Formula  Space group  Method  Volume [Å³/atom]
ordered CsBeBr0.5Cl2.5  Cm  DFT-PBEsol  28.7
TlSe-type InGaTe2  I4/mcm  Hartree-Fock  38.4